Computed values

1. Mg4In2AsPN8 (Pm): DFT-r2SCAN (remark: doubtful) hole effective mass mh* harmonically averaged over directions 1.592 m_0
2. ordered SnHf0.75Zr0.25S3 (Pm): DFT-PBEsol hole effective mass mh* harmonically averaged over directions 0.584 m_0, enthalpy of mixing ΔH_mix from the Pnma end members SnZrS3 and SnHfS3 0.090 meV/atom
3. RbPt2Se3 (rubidium platinum selenide) (R-3m): DFT-HSE06 hole effective mass mh* harmonically averaged over directions 0.977 m_0
4. Ge2BiSb3Te8 (Pm): optB88-vdW hole effective mass mh* harmonically averaged over directions 0.296 m_0
5. SrSbO2Cl (P2_1/m): DFT-r2SCAN hole effective mass mh* harmonically averaged over directions 1.400 m_0
6. RbTl3Ta2S2Br10 (Pmm2): DFT-r2SCAN (remark: doubtful) hole effective mass mh* harmonically averaged over directions 1.431 m_0
7. Al2S2Se (I4_1md): mBEEF hole effective mass mh* harmonically averaged over directions 2.166 m_0
8. Cd6Te3S2Se (Cm): DFT-r2SCAN hole effective mass mh* harmonically averaged over directions 0.283 m_0, enthalpy of mixing ΔH_mix from the Cm end members Cd6S5Se and Cd6Te5Se 18.80 meV/atom
9. AlGaTiO5 (aluminum gallium titanium oxide) (Cmc2_1): DFT-r2SCAN hole effective mass mh* harmonically averaged over directions 1.205 m_0, enthalpy of mixing ΔH_mix from the Cmcm end members Al2TiO5 and Ga2TiO5 4.721 meV/atom
10. BaPb2Nb2O8 (barium lead niobium oxide) (R3m): DFT-PBEsol hole effective mass mh* harmonically averaged over directions 1.095 m_0
11. IrPTe (Pca21): r2SCAN+SOC hole effective mass mh* harmonically averaged over directions 0.416 m_0
12. KLuO2 (P63/mmc): r2SCAN+D3(BJ)-ATM hole effective mass mh* harmonically averaged over directions 1.313 m_0
13. ordered Cd2SnSe1.5S2.5 (Pm): DFT-PBEsol hole effective mass mh* harmonically averaged over directions 0.383 m_0, enthalpy of mixing ΔH_mix from the I-42m end members Cd2SnSe4 and Cd2SnS4 1.493 meV/atom
14. MgTi3O6 (magnesium titanium oxide) (R-3): DFT-r2SCAN (remark: doubtful: the gap is so narrow that the bands may be inverted) hole effective mass mh* harmonically averaged over directions 1.839 m_0
15. ordered In0.5Al1.5O3 (Cm): DFT (LDA) hole effective mass mh* harmonically averaged over directions 1.628 m_0
16. TlAuI6 (thallium gold iodide) (C2/m): DFT-PBEsol hole effective mass mh* harmonically averaged over directions 0.841 m_0, Voigt–Reuss–Hill shear modulus 5.79 GPa, VRH-averaged elastic modulus E 14.83 GPa, Poisson's ratio νH in the Hill approximation 0.280, polycrystalline longitudinal sound velocity 1.735 km/s